Simulation summary

## Ga₃La (No. 12)
BEEF-vdW results
remark: doubtful: it includes the strain energy of another functional's geometry
enthalpy of formation: -0.58 eV/atom

## AlCu₂Ni (No. 119)
r2SCAN+rVV10 results
enthalpy of formation: -0.27 eV/atom

## As₂PSb₃Sc₆ (No. 12)
DFT-PBEsol results
enthalpy of formation: -1.21 eV/atom

## Ag₄O₄STe (No. 198)
vdW-DF2 results
remark: doubtful: it includes the strain energy of another functional's geometry
enthalpy of formation: -0.69 eV/atom

## Ge₄Se₂Sn₃Te₅ (No. 8)
r2SCAN+rVV10 results
enthalpy of formation: -0.17 eV/atom

## Sr2Ag (Pnma)
DFT (r2SCAN) results
enthalpy of formation: -0.18 eV/atom

## AlCsH₆KLi (No. 216)
SevenNet-0+D3(BJ) (machine-learned potential) results
enthalpy of formation: -0.34 eV/atom

## BaMnP2O7 (P-1)
DFT (r2SCAN) results
enthalpy of formation: -2.75 eV/atom

## Te₃Ti₂ (No. 12)
DFT (LDA) results
remark: doubtful: it includes the strain energy of another functional's geometry
enthalpy of formation: -0.73 eV/atom

## InN₃Sc₂ (No. 59)
hybrid DFT (HSE06) results
remark: doubtful: it includes the strain energy of another functional's geometry
enthalpy of formation: -1.28 eV/atom

## Sb₆Y₅Zr (No. 12)
hybrid DFT (HSE06) results
remark: doubtful: it includes the strain energy of another functional's geometry
enthalpy of formation: -1.29 eV/atom

## N₂SrZr (No. 74)
hybrid DFT (HSE06) results
enthalpy of formation: -1.11 eV/atom